Simulation summary

Ni2Cu3Al intermetallic (Cmmm, orthorhombic) / DFT-r2SCAN / imaginary part of the interband dielectric function at 0.5 eV 61 / imaginary part of the interband dielectric function at 0.75 eV 42 / imaginary part of the interband dielectric function at 1 eV 32 / imaginary part of the interband dielectric function at 1.25 eV 24 / imaginary part of the interband dielectric function at 1.5 eV 22 / imaginary part of the interband dielectric function at 2 eV 18
Ce2AmO6 (cerium americium oxide) (P-3m1, trigonal) / DFT-r2SCAN / imaginary part of the interband dielectric function at 0.5 eV 0.32 / imaginary part of the interband dielectric function at 0.75 eV 0.03 / imaginary part of the interband dielectric function at 1 eV 0.77 / imaginary part of the interband dielectric function at 1.25 eV 3.0 / imaginary part of the interband dielectric function at 1.5 eV 4.0 / imaginary part of the interband dielectric function at 2 eV 2.0
Ni4Zn8In intermetallic (I4/mmm, tetragonal) / DFT-r2SCAN / imaginary part of the interband dielectric function at 3 eV 19 / imaginary part of the interband dielectric function at 5 eV 5.1
Mg3Ni (Pnma) / DFT-r2SCAN / imaginary part of the interband dielectric function at 3 eV 8.3 / imaginary part of the interband dielectric function at 5 eV 2.0
Pr2MgNi2 intermetallic (P4/mbm, tetragonal) / DFT-r2SCAN / imaginary part of the interband dielectric function at 0.5 eV 85 / imaginary part of the interband dielectric function at 0.75 eV 60 / imaginary part of the interband dielectric function at 1 eV 42 / imaginary part of the interband dielectric function at 1.25 eV 35 / imaginary part of the interband dielectric function at 1.5 eV 30 / imaginary part of the interband dielectric function at 2 eV 22
Sc5SnBi4 intermetallic (I4/m, tetragonal) / r²SCAN+rVV10 / imaginary part of the interband dielectric function at 0.5 eV 19 / imaginary part of the interband dielectric function at 0.75 eV 28 / imaginary part of the interband dielectric function at 1 eV 20 / imaginary part of the interband dielectric function at 1.25 eV 17 / imaginary part of the interband dielectric function at 1.5 eV 14 / imaginary part of the interband dielectric function at 2 eV 15
hexagonal BaVS3 / DFT-r2SCAN / imaginary part of the interband dielectric function at 0.5 eV 22 / imaginary part of the interband dielectric function at 0.75 eV 13 / imaginary part of the interband dielectric function at 1 eV 7.9 / imaginary part of the interband dielectric function at 1.25 eV 3.4 / imaginary part of the interband dielectric function at 1.5 eV 2.6 / imaginary part of the interband dielectric function at 2 eV 2.6
CuIn2S4 (Fd-3m) / DFT-r2SCAN / imaginary part of the interband dielectric function at 3 eV 1.9 / imaginary part of the interband dielectric function at 5 eV 8.2
RhAuBi2 intermetallic (P-3m1, trigonal) / DFT-r2SCAN / imaginary part of the interband dielectric function at 3 eV 13 / imaginary part of the interband dielectric function at 5 eV 6.4
La2Pd12P7 (P-3) / DFT-r2SCAN / imaginary part of the interband dielectric function at 3 eV 9.0 / imaginary part of the interband dielectric function at 5 eV 7.8
CoPt3 intermetallic (P4/mmm, tetragonal) / DFT-r2SCAN / imaginary part of the interband dielectric function at 3 eV 13 / imaginary part of the interband dielectric function at 5 eV 5.6
ScNiSn intermetallic (P-62m, hexagonal) / DFT-r2SCAN / imaginary part of the interband dielectric function at 0.5 eV 1.6 / imaginary part of the interband dielectric function at 0.75 eV 8.2 / imaginary part of the interband dielectric function at 1 eV 37 / imaginary part of the interband dielectric function at 1.25 eV 30 / imaginary part of the interband dielectric function at 1.5 eV 28 / imaginary part of the interband dielectric function at 2 eV 23
Hf2CAs (R3m, rhombohedral) / DFT-r2SCAN / imaginary part of the interband dielectric function at 3 eV 14 / imaginary part of the interband dielectric function at 5 eV 11
GaSnGe2 (gallium tin germanide) (I-42d, tetragonal) / DFT-r2SCAN / imaginary part of the interband dielectric function at 3 eV 7.4 / imaginary part of the interband dielectric function at 5 eV 10
W2Ir5Pd intermetallic (Amm2, orthorhombic) / DFT-r2SCAN / imaginary part of the interband dielectric function at 0.5 eV 110 / imaginary part of the interband dielectric function at 0.75 eV 62 / imaginary part of the interband dielectric function at 1 eV 39 / imaginary part of the interband dielectric function at 1.25 eV 34 / imaginary part of the interband dielectric function at 1.5 eV 33 / imaginary part of the interband dielectric function at 2 eV 34
La2Au4GaSi3 (lanthanum gold gallium silicide) (P-4m2, tetragonal) / DFT-r2SCAN / imaginary part of the interband dielectric function at 3 eV 13 / imaginary part of the interband dielectric function at 5 eV 7.5
Au2BiSb (gold bismuth antimonide) (Pmmn, orthorhombic) / r²SCAN+rVV10 / imaginary part of the interband dielectric function at 3 eV 16 / imaginary part of the interband dielectric function at 5 eV 5.4
Mg2BiS (R-3m) / DFT-r2SCAN / imaginary part of the interband dielectric function at 3 eV 3.3 / imaginary part of the interband dielectric function at 5 eV 9.6
Ag3Au4In2 intermetallic (C2/m, monoclinic) / DFT-r2SCAN / imaginary part of the interband dielectric function at 3 eV 5.8 / imaginary part of the interband dielectric function at 5 eV 3.9
Sc3Cu2Ga2 (Immm) / DFT-r2SCAN / imaginary part of the interband dielectric function at 3 eV 8.4 / imaginary part of the interband dielectric function at 5 eV 8.5
Zr4GeAs (P4/mcc, tetragonal) / DFT-r2SCAN / imaginary part of the interband dielectric function at 3 eV 14 / imaginary part of the interband dielectric function at 5 eV 11
MnPt5Bi intermetallic (P4/mmm, tetragonal) / DFT-r2SCAN / imaginary part of the interband dielectric function at 3 eV 14 / imaginary part of the interband dielectric function at 5 eV 5.9
AuGeSb (C2, monoclinic) / r²SCAN+rVV10 / imaginary part of the interband dielectric function at 3 eV 21 / imaginary part of the interband dielectric function at 5 eV 8.2
RhPdCuIn (F-43m) / DFT-r2SCAN / imaginary part of the interband dielectric function at 0.5 eV 14 / imaginary part of the interband dielectric function at 0.75 eV 25 / imaginary part of the interband dielectric function at 1 eV 31 / imaginary part of the interband dielectric function at 1.25 eV 28 / imaginary part of the interband dielectric function at 1.5 eV 22 / imaginary part of the interband dielectric function at 2 eV 18